Computed values

At the HSE06 hybrid DFT level, Tc on the Ga site in hexagonal gallium mononitride (charge +1, spin 1/2, about Cs symmetry, nucleus: Ga with 4 N at 1.92 to 2.01 Å, 3.12 Å from the atom with the most spin) (remark: the isotropic part lacks core polarization) shows a smallest-magnitude principal value of the ⁶⁹Ga hyperfine tensor of 76.1 MHz, a gallium-69 hyperfine parameter along the principal axis of second-strongest coupling of 76.5 MHz and a largest-magnitude principal value of the ⁶⁹Ga hyperfine tensor of 95.4 MHz.